{"compound": "a 2-atom Pt cluster on bare β-Si3N4(0001)", "system": "lowest form found, unreacted with the surface", "method": "rev-vdW-DF2", "remark": "the same calculation in r2SCAN+rVV10 missed its lab check; a cluster changed between flat and heaped in this method; the surface is metastable, as it has a lower form", "binding energy per atom against isolated adatoms (positive if bound) [eV]": 0.18, "energy to detach one atom as an isolated adatom [eV]": 0.37, "energy per atom relative to the bulk metal [eV]": 0.19}